Computed values

Bi3 Se3 Te1 [P21/m, no. 11], Mo atom occupying a Bi lattice site (next to 4 Se and 2 Te), 1 in every 12 substituted | GGA-PBEsol (remark: doubtful) | substitution energy E_sub: 1.71 eV
Hf3 S6 Te4 Zr2 [P1, no. 1] | rVV10 (remark: doubtful: it relaxed to a cell whose proportions differ from the given one's by over 8%) | density of states within about 0.4 eV of the Fermi energy: 0.237 states/eV per atom
Co1 Ir3 [Imm2, no. 44] | BEEF-vdW | calculated bandgap: 0.00 eV
Be1 Ge1 Mg1 P4 Pb1 [I-4, no. 82] | PET-OMat-S (machine-learned potential) | elastic stiffness constant C44: 47.37 GPa | frequency of the highest optical mode at Γ in the computed cell: 539.9 cm-1 | mixing enthalpy with respect to I-4 MgBePb2P4 and I-4 MgBeGe2P4: -14.85 meV atom⁻¹ | polycrystalline Poisson's ratio ν (Hill average): 0.264 | speed of sound (longitudinal, polycrystalline): 5.171 km/s | transverse wave speed cT in a polycrystalline solid: 2.929 km/s
Ba2 H3 In3 Sn3 Sr1 [R3, no. 146] | PET-OMAD-S (machine-learned potential) | bulk elastic modulus: 37 GPa
As1 Sc2 [P4/nmm, no. 129] | PET-OMAD-S (machine-learned potential) | V/N: 19.2 Å³/atom
Bi1 Br1 Se1, As atom occupying a Se lattice site in a sheet, 1 in every 12 substituted | HISS | calculated widest band gap in the vicinity of the Fermi level: 1.409 eV | calculated occupied-unoccupied gap: 0.893 eV | net magnetic moment of the simulation cell (spin only): 1 μB | maximum atom-resolved spin moment: 0.431 μB
Pb2 S3 Se1 Sn2 [P4mm, no. 99] | HISS (remark: doubtful: the cells may differ in a second way, such as a distortion that only some of them made, so their differences needn't come from the stated change) | calculated widest band gap in the vicinity of the Fermi level: 0.297 eV